DFT results

| formula | space group | theory | mean atomic volume [Å^3/atom] |
|---|---|---|---|
| Fe7Ni5 | P4/mmm | r2SCAN | 11.3 |